## PbMg (space group P4/mmm), +1.2% biaxial strain in the (001) plane
DFT (LDA) results
remark: doubtful
energy relative to the unstrained structure: 2.266 meV/atom

## Zr₃NbO₈ (space group P4̄m2), -3% biaxial strain in the (001) plane, other dimensions held
PET-OMAD-S (machine-learned potential) results
energy relative to the unstrained structure: 39.23 meV/atom
half-trace of the in-plane stress tensor (compression negative): -19.90 GPa